Calculated properties

We ran r2SCAN-D4//ωB97X-D3(BJ) on the gas-phase dissociation Hf(EtCp)(NMe2)2 → Hf(NMe2)2 + EtCp (remark: not checked against measurements) and found that its BDE at 0 K is 4.35 eV.
When a Ga atom (bonded to 5 O; 3.84 Å from the defect) at an O vacancy (charge +2; the missing O was bonded to 2 In and 1 Zn; nearest metals Zn at 2.0 Å, In at 2.1 Å, In at 2.3 Å, Zn at 2.7 Å and Zn at 3.1 Å) in amorphous InGaZnO4 is calculated with r2SCAN meta-GGA (remark: not checked against measurements; a learned potential made the glass; without the cell's charged background, about 0.2 eV higher per unit of positive charge; with the core hole its sign may differ), the initial-state Ga 1s core-level shift (CLS) from the mean Ga binding energy in the defect-free film is -0.02 eV and the ΔE_B(Ga 1s, initial state) with respect to the same site in the defect-free cell is -0.04 eV.
We ran ωB97M-V/C-PCM//B3LYP-D4 on the aqueous cleavage of the Si-N bond of Si(OH)2-NH in the ring Si(OH)2NH(SiH2NH)3 (a cluster model of silicon nitride) by H3PO4 (3 further explicit waters, etchant at 1 mol/L, associative path) (remark: this method missed its lab check; the change with temperature is unreliable; ωB97M-V's Si-N barriers are far below those from measured etch rates) and found that its per-bond log10 TST rate (rate in s⁻¹) for 1 M etchant at T = 80 °C is 5.5 and its per-bond log10 TST rate (rate in s⁻¹) for 1 M etchant at T = 160 °C is 4.8.
We ran RPBE on Si diffusion in the fcc Al matrix, away from grain boundaries (remark: the same calculation in r2SCAN missed its lab check) and found that its Q = E_f + E_m (E_f = 0 if no defect must form) is 1.11 eV.
We ran ωB97M(2)//PBE0-D3(BJ) on the gas-phase reaction Rh(EtCp)(CO)2 → Rh(CO)2 + EtCp (remark: not checked against measurements; far from the other functionals) and found that its ΔH_r(T = 298 K) is 410.3 kJ mol⁻¹.
We ran r2SCAN with semicore states on an In atom (bonded to 5 O at 2.09 to 2.29 Å) in amorphous phase of In-Ga-Zn-O with 4:2:3 cation stoichiometry (quenched structure 1, no defects) (remark: such values missed their lab check, which had only other elements; a learned potential made the glass; the sign means little, as η is near 1) and found that its nuclear quadrupole interaction constant C_Q(¹¹⁵In) is 96 MHz.
When a vacuum-separated Hf₀.₅Zr₀.₅O₂ (101) slab containing 5 cation planes and constructed from the tetragonal structure (space group P42/nmc) (indexed on a 3.6 × 3.6 × 5.2 Å cell, Hf and Zr in alternate planes, with 1 × (3 O replaced by 2 N) on each face per 45 Å² cell) is calculated with r2SCAN+rVV10 (remark: the same calculation in HSE06 missed its lab check; it may have no barrier to the lower form; only metastable; the k-mesh can miss a band edge), the ionisation energy I from bulk E_v at the face with higher E_vac is 7.84 eV and the IP (bulk VBM, lower-vacuum-level side) is 7.49 eV.
When an M-phase (P21/c) HfO₂ (1̄01) film with 8 layers of metal ions and vacuum on both sides (35 Å² surface cell, 2 H₂O added to each of the top and bottom faces) is calculated with LDA on r2SCAN+rVV10 geometries (remark: not checked against measurements; sensitive to the arrangement of H), the magnitude of the vacuum potential step across the slab is 0.00 eV.
When Zr at a Ni site of the [11̄0] Σ9 (221) symmetric tilt grain boundary in NiAl with the CsCl structure (solute on the roomiest Ni site, 0.74 nm² of boundary per solute atom) is calculated with r2SCAN meta-GGA (remark: not checked against measurements; the solute has traded sites with a host atom; the solute relaxes over 1 Å off that site), the segregation energy from substitutional solution in the NiAl bulk (negative when the solute is bound) is -1.97 eV.
When the reaction Ti(Cp)* + H* → Ti* + CpH* on Si-terminated TiSi(210) (axes b < c < a) is calculated with harmonic transition-state theory on optB88-vdW//rev-vdW-DF2 (remark: the same calculation in rev-vdW-DF2 missed its lab check on barriers; a lower minimum lies just before the saddle; only an estimate, as no saddle converged), the log10 of the forward reaction rate per site in s⁻¹ at unit coverages and 200 °C is -16.0, the log10 of the forward reaction rate per site in s⁻¹ at unit coverages and 300 °C is -10.7 and the log10 of the forward reaction rate per site in s⁻¹ at unit coverages and 400 °C is -7.1.
We ran r2SCAN+rVV10 on tin-doped wurtzite Zn₀.₆₇Mg₀.₃₃O (2.08% of the cation sites) with 2.08% compensating cation vacancies (zero stress, single Zn₃₀Mg₁₆SnO₄₈ SQS, monodomain state) (remark: not checked against measurements; linear only in small strains) and found that its elastic stiffness coefficient c11 (Voigt notation) is 198 GPa, its elastic stiffness coefficient c12 (Voigt notation) is 121 GPa, its elastic stiffness coefficient c13 (Voigt notation) is 102 GPa, its elastic stiffness coefficient c33 (Voigt notation) is 110 GPa and its elastic stiffness coefficient c44 (Voigt notation) is 43 GPa.
We ran r2SCAN+rVV10 on the reaction H* + H* → H2(g) (recombinative desorption) at two bonded surface atoms (Ga-H and N-H) on otherwise clean GaN(10-10), with one In atom in the nearest like top site that isn't bonded to the site (in-plane supercell area 1.32 nm²) (remark: this method missed its lab check on barriers) and found that its reaction barrier is 2.47 eV and its reverse activation barrier measured from the adsorbed final state is 0.70 eV.